Calculated properties

Q: What does r2SCAN ΔSCF on r2SCAN+rVV10 geometries give for a surface Cu atom (bonded to 2 O, and to Cl of the adsorbate; level with the adsorbate-free surface's top heavy atom) beside reacted Si2Cl6 (split into Cl4Si2 (on Cu and O) and 2 × Cl (on Cu)) on clean Cu2O(111) (surface concentration Γ = 0.81 nm⁻²) (remark: its lab check passed, but had no case like this; another termination may be more stable; the surface is metastable, as it has a lower form; other products may be lower; less sure, as electrons probably drifted into a level that the hole pulls down; less sure for a transition metal in a compound)?
A: The core-level Cu 2p3/2 binding-energy shift (relative to the substrate's own line) is -0.30 eV and the final-state (screening) part of the Cu 2p3/2 shift (relative to the substrate's own line) is -0.29 eV.

Q: What does PBEsol ΔSCF on r2SCAN+rVV10 geometries give for a Cu atom (in C5H12CuNO; bonded to O and N, and to 2 Si of the surface) of the adsorbed product of the step Si-H* + Cu(dmap)2 → Si-Cu(dmap)* + Hdmap (dmap = 1-dimethylamino-2-propoxo) on H-covered Si(100)-p(2×1) with all dimers doubly occupied (one H per dimer Si) (surface concentration Γ = 0.85 nm⁻²) (remark: not checked against measurements; the product may have lower forms; less sure for a transition metal in a compound)?
A: The core-level Cu 2p3/2 binding-energy shift (relative to Cu bonded to 2 O and 2 C in gaseous Cu(hfac)(vtms)) is -2.18 eV.

Task: estimate the r2SCAN ΔSCF on r2SCAN+rVV10 geometries result for a Cu atom (in C5HCuF6O2; bonded to 2 O, and to O of the surface) of the adsorbed product of the step O-H* + Cu(hfac)2 → O-Cu(hfac)* + Hhfac on SiO2(101) (α-cristobalite, single SiOH: 4.9 nm⁻²) (surface concentration Γ = 0.61 nm⁻²) (remark: not checked against measurements; the product may have lower forms; less sure, as electrons probably drifted into a level that the hole pulls down; about the mean of a spin-split line; functionals disagree widely; less sure for a transition metal in a compound).
Answer: core-level Cu 2p3/2 binding-energy shift (relative to Cu bonded to 2 O and 2 C in gaseous Cu(hfac)(vtms)) 0.05 eV and final-state (screening) part of the Cu 2p3/2 shift (relative to Cu bonded to 2 O and 2 C in gaseous Cu(hfac)(vtms)) -1.95 eV